* bare Co(0001) surface relative to amorphous SiO₂ with 4.1 OH nm⁻², initial uptake of bis(cyclopentadienyl)dimethylhafnium with no inhibitor, precursor at 10 Pa: transition-state theory on r²SCAN+rVV10 (no better than guessing on published processes) (remark: this method missed its lab check on sticking probabilities; first steps on ideal surfaces, not a film's selectivity; one patch of a glass that a learned potential made; the slab has a lower form; this approach missed its lab check on selectivity; uptake on Co(0001) may be too high) log10 of the uptake rate on Co(0001) over that on SiO2 (150 °C) 0.0, log10 of the uptake rate on Co(0001) over that on SiO2 (250 °C) 0.0, log10 of the uptake rate on Co(0001) over that on SiO2 (350 °C) 0.3